Relaxed structures from a DFT study of a recoiling P atom in GaP (F-43m); bonded to 4 Ga, 144-atom cell at 0 K, 29° from pointing at a bonded neighbour, on a line that passes 1.1 Å from the Ga atom 2.1 Å ahead

They can include metastable forms, forms that only their symmetry keeps from distorting, and reference structures, such as a clean host or a free molecule. Many lattices were held, and may come from another functional. Learned potentials proposed many of the starting structures, and made any amorphous part.

A supercell after a recoil (72 Ga and 72 P atoms), relaxed in r2SCAN:
144
Lattice="10.9336 -8.2002 -8.2002 10.9336 -8.2002 8.2002 -10.9336 -8.2002 8.2002" pbc="T T T"
Ga 8.143 -8.298 -5.541
P 6.789 -9.68 -4.17
P 12.267 -9.647 -4.115
P 14.988 -12.088 -3.924
P 16.767 -13.071 -3.111
Ga 8.163 -11.022 -2.785
Ga 5.432 -8.282 -2.823
Ga 10.846 -8.264 -2.827
Ga 13.533 -10.54 -2.276
P 6.794 -12.411 -1.442
P 12.253 -12.369 -1.41
P 4.082 -9.672 -1.436
P 9.522 -9.658 -1.42
P 6.785 -6.931 -1.429
P 4.104 -4.165 -1.432
Ga 8.158 -13.766 -0.068
Ga 2.685 -8.291 -0.089
Ga 8.136 -8.312 -0.055
Ga 5.44 -5.551 -0.057
Ga 2.732 -13.793 -0.042
Ga 13.654 -13.671 -0.039
Ga 5.435 -11.067 -0.045
Ga 10.845 -11.063 -0.026
Ga 0.055 -5.537 -0.027
Ga 2.74 -2.812 -0.046
P 15.126 -12.189 1.062
P -1.418 -12.408 1.247
P 1.377 -15.148 1.349
P 6.809 -15.131 1.309
P 12.304 -15.114 1.29
P 17.702 -15.132 1.288
P 9.495 -12.414 1.328
P 1.369 -9.679 1.313
P 6.764 -9.669 1.315
P 12.226 -9.688 1.298
P -1.31 -6.89 1.342
P 4.006 -6.879 1.28
P -1.394 -1.473 1.319
P 4.1 -12.469 1.357
P 1.405 -4.158 1.375
Ga 8.225 -16.455 2.642
Ga -0.056 -13.776 2.64
Ga 16.368 -13.643 2.555
Ga -2.741 -11.023 2.631
Ga 13.694 -11.027 2.575
Ga 5.318 -8.277 2.606
Ga 13.662 -16.478 2.676
Ga 10.935 -13.746 2.661
Ga 2.699 -11.093 2.675
Ga 8.138 -11.033 2.687
Ga 0.023 -8.294 2.681
Ga 10.894 -8.319 2.679
Ga -2.744 -5.566 2.681
Ga -0.018 -2.817 2.712
Ga 2.739 -16.493 2.756
Ga 5.447 -13.861 2.78
Ga 2.771 -5.505 2.785
P 12.318 -17.851 4.041
P 6.899 -17.818 4.023
P -1.448 -15.117 4.01
P 9.584 -15.11 4.026
P 15.045 -15.068 3.975
P 1.328 -12.455 4.035
P -4.127 -12.366 4.002
P 12.338 -12.383 3.991
P -1.369 -9.671 4.024
P 4.061 -9.719 4.015
P 9.554 -9.705 4.048
Ga 6.748 -6.978 3.993
P -4.127 -6.948 4.01
P 6.817 -12.42 4.07
P 1.37 -6.914 4.072
P -1.397 -4.189 4.052
P 4.158 -15.303 4.229
Ga 8.403 -19.068 5.321
Ga 13.67 -19.262 5.385
Ga 10.979 -16.44 5.389
Ga -2.807 -13.763 5.385
Ga 2.721 -13.825 5.405
Ga 8.228 -13.76 5.414
Ga 13.692 -13.731 5.38
Ga -0.055 -11.092 5.398
Ga -5.479 -11.003 5.382
Ga 5.456 -11.038 5.418
Ga 10.961 -11.046 5.39
Ga 2.627 -8.434 5.357
Ga -2.746 -8.301 5.384
Ga -5.488 -5.604 5.4
Ga -0.022 -5.542 5.414
Ga 8.282 -8.28 5.452
Ga 5.573 -16.771 5.71
P 5.793 -6.665 6.199
P 6.97 -20.286 6.69
P 1.294 -15.144 6.749
P 12.321 -15.079 6.749
P 12.318 -20.606 6.787
P 9.661 -17.77 6.795
P 6.889 -15.122 6.795
P -1.434 -12.428 6.772
P 4.086 -12.427 6.76
P 9.605 -12.4 6.789
P -4.113 -9.653 6.766
P 1.296 -9.739 6.776
P 6.838 -9.681 6.79
P 12.294 -9.668 6.778
P -6.852 -6.957 6.77
P -1.391 -6.925 6.766
P 3.873 -7.206 6.932
Ga 5.479 -18.673 7.7
Ga 2.59 -16.812 7.835
Ga 8.103 -21.986 8.059
Ga 10.938 -19.235 8.137
Ga -0.052 -13.79 8.134
Ga 5.432 -13.827 8.13
Ga 2.706 -11.091 8.123
Ga 8.19 -11.067 8.146
Ga -2.759 -11.022 8.14
Ga -5.479 -8.297 8.142
Ga -0.011 -8.29 8.121
Ga 8.268 -16.429 8.179
Ga 10.945 -8.31 8.183
Ga 5.419 -8.479 8.291
P 4.018 -15.319 9.316
P 6.865 -17.823 9.46
P -1.414 -15.15 9.516
P 1.349 -12.451 9.482
P -4.137 -12.379 9.535
P 6.803 -12.444 9.501
P -1.359 -9.665 9.497
P -6.851 -9.631 9.523
P 4.029 -9.79 9.597
Ga 5.443 -16.495 10.801
Ga 2.724 -13.892 10.77
Ga 0.056 -11.016 10.839
Ga -2.666 -13.67 10.86
Ga 5.446 -11.122 10.916
Ga -5.465 -10.945 10.892
P 4.094 -17.864 12.193
P 1.356 -15.168 12.223
P 4.056 -12.502 12.212
P -1.273 -12.372 12.232
Ga 2.73 -16.525 13.588
Ga 0.042 -13.775 13.613
P -1.325 -15.116 15.011
